We ran HSE06 on a molybdenum-for-aluminum substitution (6-fold site) in theta-Al₂O₃ (sublattice concentration 1/12) and found that its lattice parameter along the a axis is 11.94 Å, its unit-cell parameter b is 2.950 Å, its c is 5.646 Å, its ⟨dNN⟩ (dopant site, 6-fold coordination) is 2.093 Å and its lattice volume change on a per-atom basis is 3.429 %.
When PtRh₈ in I4/mmm is calculated with HSE06 (remark: doubtful: it includes the strain energy of another functional's geometry), the formation enthalpy is -0.01 eV per atom.
We ran LDA on SnRuMnTi in F4̄3m (remark: doubtful: it includes the strain energy of another functional's geometry) and found that its formation enthalpy is -0.34 eV per atom.
When Zn₂GeSiAs₄ in I4̄ is calculated with r²SCAN, the average volume per atom is 22.0 Å³/atom.
When a neutral nitrogen monovacancy (site 3 of 3) in GaMnMg₂N₄ in Pmn2₁ (32 atoms per supercell, pure elements as reference) is calculated with SevenNet-0 (machine-learned potential), the defect formation energy is 1.32 eV.
We ran HSE06 on Cd₇MgSe₃Te₅ in Cm and found that its theoretical largest energy gap near the Fermi level is 1.515 eV and its theoretical HOMO-LUMO gap is 1.515 eV.
We ran r2SCAN+rVV10 on a neutral Ni vacancy in CoNiGe4 in Fmmm (24-atom cell, from the pure elements) and found that its defect formation energy is 0.86 eV.
We ran r²SCAN on a (110) film of RhNiCuGa (about 8 Å thick, with Mn for the outermost Cu) and found that its highest spin moment of any atom is 4.148 Bohr magnetons.
When a zinc-for-aluminum substitution in AlNi₇ in Fm3̄m (sublattice concentration 1/4) is calculated with r²SCAN, the lattice parameter along the a axis is 7.004 Å, the ⟨dNN⟩ (dopant site, 12-fold coordination) is 2.481 Å and the lattice volume change on a per-atom basis is -0.053 %.
When a neutral nitrogen interstitial in GaIn₃N₄ in P4̄m2 (32 atoms per supercell, pure elements as reference) is calculated with HSE06 (remark: doubtful: it includes the strain energy of another functional's geometry), the defect formation energy is 3.95 eV.
When the (110) surface of Sc5CN4 in I4/m (10.1 Å film) is calculated with r²SCAN, the DOS within ~0.2 eV of EF is 0.292 states/eV per atom.
When La4Ni6Pt2SiGe7 in I-42m is calculated with SevenNet-0 (machine-learned potential), the transverse elastic wave velocity in the polycrystal is 1.826 km/s and the θD from the mean sound velocity is 235.5 K.
When the (101̄0) Sn₂InPd₂Au surface in P3̄m1 (film 15.9 angstroms in thickness) is calculated with GGA-PBEsol (remark: doubtful: the cells may differ in a second way, such as a distortion that only some of them made, so their differences needn't come from the stated change), the surface energy σ is 0.49 J/m².
When a neutral vanadium monovacancy in PVS₄ in P1̄ (cell size N_atoms = 36) is calculated with rVV10 (remark: doubtful: the cells may be in different spin or electronic states, so their differences needn't come from the stated change), the degree of spin polarisation around EF is -5.31 %, the net spin magnetisation per cell is 0.683 Bohr magnetons and the highest spin moment of any atom is 0.430 Bohr magnetons.
When Al₃Pd₄La in C2/m is calculated with GGA-PBEsol, the average volume per atom is 17.3 Å³/atom.
When Mn3V2PtC2 in Cm is calculated with r2SCAN+rVV10 (remark: doubtful), the formation enthalpy is -0.32 eV per atom.
When a gold-for-silicon substitution in Co₂Si in Pnma (sublattice concentration 1/8) is calculated with SOGGA (remark: doubtful: it includes the strain energy of another functional's geometry), the ΔE_sub is 4.07 eV.
When a neutral fluorine monovacancy in PbCsF₃ in R3c (cell size N_atoms = 30) is calculated with r²SCAN, the theoretical largest energy gap near the Fermi level is 2.011 eV and the theoretical HOMO-LUMO gap is 0.800 eV.
When a neutral Nb-on-Ir antisite in Nb2IrRh in P4/mmm (32-atom cell, from the pure elements) is calculated with r²SCAN, the defect formation energy is 1.86 eV.
When PtNb₅ in P1̄ is calculated with r²SCAN, the average volume per atom is 17.5 Å³/atom.
We ran GGA-PBEsol on the (100) MoKPO₅Cl surface in P4/nmm (film 6.4 angstroms in thickness) and found that its highest spin moment of any atom is 0.455 Bohr magnetons.
We ran HSE06 on V substituting for Cd (site 1 of 6) in MgCd6Te7 in R3m (1 in 18) and found that its theoretical largest energy gap near the Fermi level is 1.313 eV, its theoretical HOMO-LUMO gap is 1.313 eV, its net spin magnetisation per cell is 3 Bohr magnetons and its highest spin moment of any atom is 2.732 Bohr magnetons.
When Na₄Rb₂Cs₂Se₃S in I4mm is calculated with MACE-MPA-0 (machine-learned potential), the average volume per atom is 32.4 Å³/atom.
When a neutral yttrium monovacancy in GaIr₃Y₂ in R3̄m (cell size N_atoms = 24) is calculated with r2SCAN+D3(BJ)-ATM (remark: doubtful: the average over energy may be far from the value at the Fermi level itself, and can even change the other way), the DOS within ~0.4 eV of EF is 0.621 states/eV per atom.
When V3Ru2Ga2 in R-3m is calculated with LDA (remark: doubtful: it includes the strain energy of another functional's geometry), the formation enthalpy is -0.33 eV per atom.
We ran vdW-DF3-opt1 on Sr5Ga2Bi in Fmmm and found that its DOS within ~0.4 eV of EF is 0.845 states/eV per atom.
We ran LDA on a (100) slab of MoW₃C₄ (film thickness ca. 7 Å, Miller–Bravais indices {11-20} in the underlying hexagonal lattice) and found that its work function is 4.48 eV.
We ran rVV10 on a phosphorus-for-sulfur substitution in KN₂O₂SF₅ in P2₁/m (sublattice concentration 1/4) and found that its net spin magnetisation per cell is 1 Bohr magnetons and its highest spin moment of any atom is 0.216 Bohr magnetons.
When the (101̄0) CuRh₄Sc₃ surface in R3̄m (film 3.8 angstroms in thickness) is calculated with HSE12, the work function is 3.66 eV.
When Sn substituting for Mn (next to 3 F and 3 S) in LiMn3S4F2 in P-3m1 (1 in 9) is calculated with PBEsol+DMFT, the largest screened d-shell local moment in the paramagnetic phase is 4.726 Bohr magnetons and the maximum equal-time d-shell moment is 4.751 Bohr magnetons.
We ran HISS on the (001) surface of UPb2TeO8 in P21/c (7.9 Å film) (remark: doubtful: it includes the strain energy of another functional's geometry) and found that its surface energy σ is 0.59 J/m².
When Cs₂TeCl₄Br₂ in I4/mmm is calculated with HSE06, the lattice parameter along the a axis is 7.776 Å, the c is 10.79 Å, the density is 3.537 g/cc, the mean nearest-neighbour distance is 2.872 Å and the average nearest-neighbor distance around Cs (CN = 12) is 3.868 Å.